Within DFT-PBE, a (100)-oriented surface of tetragonal Ti3Nb intermetallic in I4/mmm, No. 139 (4.0-Å-thick slab) is found to have an avg. NN distance r_NN of 2.681 angstrom, a film thickness (nucleus to nucleus) of 1.931 angstrom and a minimum distance between any two atoms of 2.664 angstrom. A (0001)-oriented surface of hcp nickel in P6_3/mmc, No. 194 (14.1-Å-thick slab) was studied in DFT-PBEsol, where its avg. NN distance r_NN equals 2.436 angstrom, its film thickness (nucleus to nucleus) equals 12.00 angstrom and its minimum distance between any two atoms equals 2.431 angstrom. A (001)-oriented surface of monoclinic zirconium titanate in P2/c, No. 13 (5.2-Å-thick slab) was studied in DFT-PBE, where its E_vac − E_VBM equals 6.2 eV. Within DFT-PBE, a slab model of the (11-20) surface of CdZn intermetallic (thickness of about 9 Å, with substitution of the outermost Cd by In) is found to have an avg. NN distance r_NN of 2.736 angstrom, an out-of-plane distance between the outermost atoms of 8.432 angstrom and a substituent–host nearest-neighbor distance in the film of 3.045 angstrom. Within PBE+D3(BJ), V_{S}^{0} (next to 4 Zn) in rhombohedral CdZnS2 (cadmium zinc sulfide) in R3m, No. 160 (vs. pure elements, 32 atoms/cell) (remark: doubtful: it includes the strain energy of another functional's geometry) is found to have an energy of formation of 4.1 eV. An isolated sheet of monoclinic LiAuI4 (lithium gold iodide) in P2_1/c, No. 14 (1 layer thick) was studied in PBE+D3(BJ), where its computed electronic band gap equals 0.8 eV. Within PBE+D3(BJ), a sheet of CuBr2 in C2/m (2 layers) is found to have a density of electronic states g(E) within roughly 0.2 eV on either side of the Fermi level of 0.685 states/eV per atom. Ge substituting for Si in FeB-type TiSi in Pnma (25% Ge) was studied in rSCAN, where its density of electronic states g(E) within roughly 0.4 eV on either side of the Fermi level equals 0.371 states/eV per atom. Within DFT-PBEsol, a neutral C vacancy in HfC in I4/mmm (under +1% of biaxial strain in the (001) plane, 32-atom cell) is found to have a mean radial displacement of the defect's first coordination shell (positive outward) of 0.080 angstrom and a maximum displacement of a host atom from its unrelaxed position of 0.085 angstrom. hexagonal boron nitride in P-6m2, No. 187 was studied in PET-MAD-S 1.6 (machine-learned potential) (remark: doubtful: it includes the strain energy of another functional's geometry), where its heat of formation equals -1.4 eV atom⁻¹. Experimentally, BN (hexagonal, P63/mmc) has a formation enthalpy of -60.2 kcal/mol, or -1.31 eV/atom (298 K, fluorine combustion calorimetry). Within RPBE, cubic MoW3O12 (molybdenum tungsten oxide) in Im-3m, No. 229 (remark: doubtful) is found to have a direction-averaged hole mass m_h (harmonic mean) of 1.954 m₀. Within revPBE, C substituting for N (next to 3 In and 3 Sc) in Sc2InN3 in P-3m1 (1 in 12) is found to have a computed maximum gap around the Fermi energy of 0.876 eV and a computed E_LUMO − E_HOMO of 0.000 eV. A (10-10) film of GaAl (about 8 Å thick ({211} on the underlying cubic axes), with Zn for the outermost Al) was studied in DFT-PBE (remark: doubtful), where its density of electronic states g(E) within roughly 0.2 eV on either side of the Fermi level equals 0.456 states/eV per atom. Within vdW-DF-C09, a (100)-oriented surface of tetragonal WRuN (tungsten ruthenium nitride) in P4/nmm, No. 129 (4.2-Å-thick slab) (remark: doubtful: it includes the strain energy of another functional's geometry) is found to have a surface energy σ of 2.9 J/m^2. A (11-20)-oriented surface of trigonal AuNiPdSn intermetallic in P3m1, No. 156 (6.0-Å-thick slab) was studied in DFT-PBEsol (remark: doubtful), where its density of electronic states g(E) within roughly 0.2 eV on either side of the Fermi level equals 0.783 states/eV per atom. Within DFT-PBE, a (11-20)-oriented surface of trigonal Ge3C in P3m1, No. 156 (5.3-Å-thick slab) is found to have a work function φ of 4.7 eV. A (111)-oriented surface of cubic potassium sulphide in Fm-3m, No. 225 (12.9-Å-thick slab) was studied in LAK (remark: doubtful: it includes the strain energy of another functional's geometry), where its surface energy σ equals 0.2 J/m^2. Within SevenNet-l3i5 (machine-learned potential), Hf_{i}^{0} in monoclinic HZO in Pc, No. 7 (vs. pure elements, 24 atoms/cell) is found to have an energy of formation of 4.5 eV. Within DFT-PBE, a (100)-oriented surface of tetragonal SnScSe2I in I-4m2, No. 119 (6.8-Å-thick slab) is found to have an E_vac − E_VBM of 5.3 eV. orthorhombic Ga2AlAs3 (gallium aluminum arsenide) in Imm2, No. 44 was studied in revTPSS, where its computed electronic band gap equals 0.8 eV. Within PET-OMat-S+D3(BJ) (machine-learned potential), triclinic Sn2Mg4SiGeN8 in P1, No. 1 is found to have a Voigt–Reuss–Hill shear modulus of 68.66 GPa, an isotropic Young's modulus in the Voigt–Reuss–Hill (VRH) scheme of 177.0 GPa, a maximum zone-centre vibrational frequency of the computational cell of 776.2 1/cm, a Mg2SnSiN4–Mg2SnGeN4 mixing energy (Pc endmembers as reference) of 1.003 meV/atom, a Poisson's ratio ν_H in the Hill approximation of 0.289 and a longitudinal acoustic velocity (polycrystalline average) of 7.152 km s⁻¹. Within PET-OMat-S (machine-learned potential), rhombohedral ScTi3N4 (scandium titanium nitride) in R-3m, No. 166 is found to have a heat of formation of -1.8 eV atom⁻¹. hexagonal TiSiC2 in P6_3mc, No. 186 was studied in HSE03, where its computed maximum gap around the Fermi energy equals 1.805 eV and its computed E_LUMO − E_HOMO equals 1.805 eV. Within DFT-PBEsol, monoclinic V2TaMoC4 (vanadium tantalum molybdenum carbide) in C2/m, No. 12 is found to have a heat of formation of -0.4 eV atom⁻¹. Within DFT (r2SCAN), O_{N} (site 3 of 3) in rhombohedral Sc4InN5 (scandium indium nitride) in R-3m, No. 166 (1-in-15 replacement) is found to have a unit cell dimension a of 3.214 angstrom, a unit cell dimension c of 39.22 angstrom, a mean dopant–neighbour distance over the 6 closest atoms of 2.334 angstrom and an atomic volume change ΔΩ/Ω_0 of -0.171 %. A neutral Sn vacancy (site 1 of 2) in Sn2GeSiO8 in Cmm2 (24-atom cell) was studied in DFT-PBE, where its total spin moment m_s of the cell equals 3.969 μ_B and its largest on-site spin moment equals 0.446 μ_B. orthorhombic OsB2 in Pmmn was studied in revPBE, where its density of electronic states g(E) within roughly 0.4 eV on either side of the Fermi level equals 0.224 states/eV per atom. HfZrTi2O8 in P-4m2 was studied in PET-MAD-S 1.6 (machine-learned potential), where its mean atomic volume equals 11 Å^3/atom. Ni6AlSb in Pmm2 was studied in DFT-PBEsol, where its density of electronic states g(E) within roughly 0.4 eV on either side of the Fermi level equals 0.771 states/eV per atom. An isolated sheet of Sn2Pb2SeS3 was studied in PW91 (remark: doubtful), where its E_vac − E_VBM equals 4.0 eV. A (110)-oriented surface of gallium phosphide (5.8-Å-thick slab) was studied in DFT-PBEsol (remark: doubtful: it includes the strain energy of another functional's geometry), where its surface energy σ equals 0.9 J/m^2. In experiments on it, the surface energy is 1.5 J/m² (single crystal, (110) face, indentation bend fracture). V_{As}^{0} (site 2 of 7) in monoclinic Ga5Al2As7 (gallium aluminum arsenide) in Cm, No. 8 (supercell of 42 atoms) was studied in DFT-PBEsol, where its mean radial displacement of the defect's first coordination shell (positive outward) equals -0.322 angstrom and its maximum displacement of a host atom from its unrelaxed position equals 0.424 angstrom.